First-principles data

orthorhombic Sr2Pt2Ge [Fdd2, no. 43] by r2SCAN meta-GGA => stiffness coefficient c11 108 GPa, stiffness coefficient c12 61.8 GPa, stiffness coefficient c13 45.1 GPa, stiffness coefficient c22 123 GPa, stiffness coefficient c23 44.8 GPa, stiffness coefficient c33 99.5 GPa
orthorhombic K2NaGaP2 [Ibam, no. 72] by r2SCAN+rVV10 => stiffness coefficient c44 12.5 GPa, stiffness coefficient c55 27.5 GPa, stiffness coefficient c66 15.0 GPa
beta-Tm2Si2O7 by r2SCAN meta-GGA => stiffness coefficient c44 89.0 GPa, stiffness coefficient c55 93.6 GPa, stiffness coefficient c66 60.3 GPa, stiffness coefficient c15 -21.9 GPa, stiffness coefficient c25 42.7 GPa, stiffness coefficient c35 15.1 GPa
triclinic Mn2NbV3O12 [P1, no. 1] by r2SCAN+U => stiffness coefficient c45 -3.7 GPa, stiffness coefficient c46 -2.0 GPa, stiffness coefficient c56 6.8 GPa
monoclinic Ti3Cu4Ga2 [C2/m, no. 12] by r2SCAN meta-GGA => stiffness coefficient c44 66.2 GPa, stiffness coefficient c55 71.5 GPa, stiffness coefficient c66 76.6 GPa, stiffness coefficient c15 -28.5 GPa, stiffness coefficient c25 -4.3 GPa, stiffness coefficient c35 -16.5 GPa
monoclinic MgGa2TeS6 [C2/c, no. 15] by r2SCAN meta-GGA => stiffness coefficient c46 5.0 GPa
CsPd2Cl5 [Pnma] by r2SCAN+rVV10 => stiffness coefficient c11 23.4 GPa, stiffness coefficient c12 11.5 GPa, stiffness coefficient c13 16.6 GPa, stiffness coefficient c22 27.7 GPa, stiffness coefficient c23 16.1 GPa, stiffness coefficient c33 18.1 GPa
monoclinic ordered Ba0.2Sr0.8O [C2/m, no. 12] by r2SCAN meta-GGA => stiffness coefficient c46 -4.2 GPa
monoclinic SrSb2B4O12 [C2/c, no. 15] by r2SCAN meta-GGA => stiffness coefficient c11 149 GPa, stiffness coefficient c12 69.3 GPa, stiffness coefficient c13 66.3 GPa, stiffness coefficient c22 178 GPa, stiffness coefficient c23 57.4 GPa, stiffness coefficient c33 95.2 GPa
tetragonal Y2RuAg2 [I4/mmm, no. 139] by r2SCAN meta-GGA => stiffness coefficient c11 162 GPa, stiffness coefficient c12 62.3 GPa, stiffness coefficient c13 72.1 GPa, stiffness coefficient c33 125 GPa, stiffness coefficient c44 41.9 GPa, stiffness coefficient c66 46.1 GPa
Ca5CrN5 [C2/m] by r2SCAN meta-GGA => stiffness coefficient c46 -1.5 GPa
monoclinic Ti3Pd4P4 [Pm, no. 6] by r2SCAN meta-GGA => stiffness coefficient c46 -2.7 GPa